triclinic Cd$_{2}$HgS$_{3}$ (space group P1), Bi dopant on a Cd site (site 2 of 3), 1 in every 12 substituted by SCAN+rVV10 → theoretical largest energy gap near the Fermi level 1.008 eV, theoretical energy separation between the highest filled and lowest empty states 0.000 eV